Simulation summary

normal Si–Si bond close to the interface between a nitrided SiO2 film and a (001)-oriented Si substrate, 1.2 Å into the Si from interface 1, total charge 0, reaction: Si-Si + H2 → Si-H + H-Si; r2SCAN meta-GGA (remark: one path at one site in one model; not checked against measurements); activation energy of the forward reaction 2.16 eV; reverse activation energy 1.17 eV; reaction energy, ΔE 0.98 eV
an O vacancy near the interface of amorphous Al2O3 on amorphous InGaZn4O7, 1.0 Å into the amorphous InGaZn4O7 from interface 1, total charge +2, reaction: H in the O vacancy + H on a nearby anion → the vacancy + H2; r2SCAN meta-GGA (remark: one path at one site in one model; not checked against measurements); activation energy of the forward reaction 0.78 eV; reverse activation energy 0.56 eV; reaction energy, ΔE 0.21 eV
O vacancy near the o-Hf0.5Zr0.5O2(100)/a-SiO2 interface, 1.8 Å into the amorphous SiO2 from interface 1, total charge 0, reaction: Si-Si + H2O → Si-OH + H-Si; HISS (remark: one path at one site in one model; not checked against measurements); activation energy of the forward reaction 2.31 eV; reverse activation energy 2.06 eV; reaction energy, ΔE 0.25 eV
O vacancy near the amorphous HfO2/amorphous InGa3Zn2O8 interface, 6.3 Å into the amorphous InGa3Zn2O8 from interface 1, total charge +2, reaction: H in the O vacancy + H on a nearby anion → the vacancy + H2; HISS (remark: one path at one site in one model; the H2 is bound to the site; a doubtful saddle; an unconfirmed saddle; not checked against measurements); activation energy of the forward reaction 1.33 eV
O vacancy near the interface of Hf0.5Zr0.5O2/SiO2 on Si(001), 0.1 Å into the amorphous Hf0.5Zr0.5O2 from interface 2, the first interface of SiO2 with Hf0.5Zr0.5O2, total charge 0, reaction: the O vacancy + H2 → 2 H on its cations; r2SCAN meta-GGA (remark: one path at one site in one model; not checked against measurements); activation energy of the forward reaction 0.13 eV; reverse activation energy 1.82 eV; reaction energy, ΔE -1.69 eV
threefold-coordinated Ge with two O and one Ge neighbours and an unpaired dangling bond, near the GeO2/Ge(001) interface (model 2), 1.1 Å into the amorphous GeO2 from interface 1, total charge 0, reaction: Ge• + HF → Ge-F + H; r²SCAN+rVV10 (remark: one path at one site in one model; a route with other bond changes is lower; an end point may not be fully relaxed; more than one step, with one saddle converged; the path dips below its start; not checked against measurements); activation energy of the forward reaction 1.66 eV
O vacancy near the amorphous Al2O3/amorphous InGaZnO4 interface, 0.4 Å into the amorphous Al2O3 from interface 2, total charge 0, reaction: the O vacancy + H2 → 2 H on its cations; HISS (remark: one path at one site in one model; the H2 is bound to the site; the start is hardly a minimum; not checked against measurements); activation energy of the forward reaction 0.01 eV; reaction energy, ΔE -1.05 eV
regular Zn–O bond near the a-SiO2/a-InGaZnO4 interface (model 2), 0.1 Å into the amorphous SiO2 from interface 1, total charge 0, reaction: Zn-O + H2O → Zn-OH + H-O; HSE06 hybrid DFT (remark: one path at one site in one model; not checked against measurements); activation energy of the forward reaction 0.04 eV; reverse activation energy 0.66 eV; reaction energy, ΔE -0.63 eV